DFT results

At the r²SCAN+SOC level, vanadium incorporated on the niobium sublattice in ordered Ta$_{0.5}$Nb$_{0.5}$C (P$\bar{6}$m2, no. 187) (1 in 8) (remark: doubtful: it includes the strain energy of another functional's geometry) shows a ΔE$_{sub}$ of 0.33 eV.
At the LDA level, KNi2Se2 (I4/mmm) (remark: doubtful: it includes the strain energy of another functional's geometry) shows a formation energy per atom of -0.55 eV per atom.
At the PBEsol level, HgZn$_2$S$_2$Se (Imm2, no. 44) shows a bulk modulus K of 68 GPa.
At the PBE level, the (110) facet of L10 NiPd (3.8 Å film) shows a DOS near E$_F$ (about ±0.2 eV) of 1.562 states/eV per atom, a spin polarization P close to the Fermi level of -74.76 % and a highest spin moment of any atom of 0.894 Bohr magnetons.